Calculated properties

Sc$_{3}$RuGa$_{2}$Al$_{3}$ in P$\bar{6}$2m / N12 / V/N 17.2 Å3/atom
La$_{2}$AuAg$_{3}$ in Pmm2, 4 GPa / HSE06 / V/N 23.5 Å3/atom
ScAl$_{4}$AgSe$_{8}$ in R3m / SCAN+rVV10 / V/N 22.3 Å3/atom
In2CF2 in P-3m1 / PBEsol / V/N 13.1 Å3/atom